| compound | space group | case | theory | result |
|---|---|---|---|---|
| HgCdAsI | Pna2_1, orthorhombic | wavelength: 355, thickness: 2000, diameter: 80, bias: 5, gap: HSE06, bands: semilocal | HSE06, with r2SCAN's spin-orbit correction | calculated bandgap of the photodiode absorber 2.29 eV |
| CdGe6Te7 | R3m, rhombohedral | - | phonons at Γ and the response to a field (r2SCAN+rVV10) | effective PO phonon energy ħω_PO 16 meV |